When LaPtBe4 (No. 187) is calculated with r²SCAN, the net magnetic moment μ is 0.00 μB/atom.

When LiRh3B (No. 221) is calculated with r²SCAN, the net magnetic moment μ is 0.00 μB/atom.

When double perovskite Ca2NiWO6 is calculated with r²SCAN, the net magnetic moment μ is 0.00 μB/atom.

When defect chalcopyrite CdIn2Se4 is calculated with r²SCAN+rVV10, the net magnetic moment μ is 0.00 μB/atom.

We ran r²SCAN on Sr4Cd3Si5 (No. 187) and found that its net magnetic moment μ is 0.00 μB/atom.

When Rb2VF6 (I4/mmm) is calculated with PBE, the net magnetic moment μ is 0.11 μB/atom.

We ran r²SCAN+rVV10 on Li2MnF5 (C2/c) and found that its net magnetic moment μ is 0.00 μB/atom.

We ran r²SCAN on NaHF(BF4) (No. 5) and found that its net magnetic moment μ is 0.00 μB/atom.

As measured, Fe2CoGa (Fm-3m) has a saturation moment per atom of 1.27 μB (L2_1). When L21 Fe2CoGa (Fm-3m) is calculated with r²SCAN, the net magnetic moment μ is 1.81 μB/atom.

When NaGeVO4 (No. 62) is calculated with r²SCAN+U, the net magnetic moment μ is 0.00 μB/atom.

When HgBeSiS4 (No. 82) is calculated with r²SCAN+rVV10, the net magnetic moment μ is 0.00 μB/atom.

When YbNiSi2 (No. 63) is calculated with r²SCAN, the net magnetic moment μ is 0.00 μB/atom.

When MnFe2P2 (No. 139) is calculated with PBE, the net magnetic moment μ is 0.73 μB/atom.

When Li4GeO4 (No. 2) is calculated with r²SCAN, the net magnetic moment μ is 0.00 μB/atom.

We ran PBE on Na4VO4Cl (P-1) and found that its net magnetic moment μ is 0.00 μB/atom.

We ran r²SCAN+rVV10 on Na3GdF6 (No. 14) (remark: the magnetic order is undecided) and found that its net magnetic moment μ is 0.70 μB/atom.